Computed values

Formula	Symmetry	System	Method	⁶⁹Ga nuclear quadrupole coupling eQV_zz/h [MHz]	Spin-up minus spin-down electron count in the atom's Voronoi cell [electrons]
GaN	-	Fe–Sn defect pair (Fe_Ga–Sn_Ga), charge 0, spin 2, about Cs symmetry, nucleus: Ga with 4 N at 1.91 to 1.96 Å, 3.13 Å from the atom with the most spin, mean of 2 alike	r²SCAN on HSE06 geometries	-9.48	0.010
beta-Ga2O3	C2/m, monoclinic	C–Fe defect pair (C_O–Fe_Ga), charge +3, spin 2, on the Ga site with 6 O at a mean 2.00 Å and the O site with 3 Ga at a mean 1.87 Å, about Cs symmetry, nucleus: Ga with 4 O at 1.79 to 1.92 Å, 2.8 Å from the atom with the most spin, mean of 2 alike	DD-PBE0 on HSE06 geometries	35.8	0.000